DFT results

compound & case & method & remark & initial-state O 1s binding-energy shift (relative to its element's mean in the defect-free film) [eV] & initial-state O 1s binding-energy shift (relative to the same atom without the defect) [eV] \\
\hline
non-crystalline InGaZnO4 formed by cooling at 3 kelvin per picosecond & O atom (bonded to 1 In and 2 Ga; 3.23 Å from the defect) at an O vacancy (charge +2; the missing O was bonded to 3 In; nearest metals In at 1.9 Å, In at 2.3 Å, In at 2.3 Å, Ga at 3.0 Å and Ga at 3.5 Å) & DFT-r2SCAN & not checked against measurements; a learned potential made the glass; without the cell's charged background, about 0.2 eV higher per unit of positive charge; with the core hole its sign may differ & -0.23 & 0.34 \\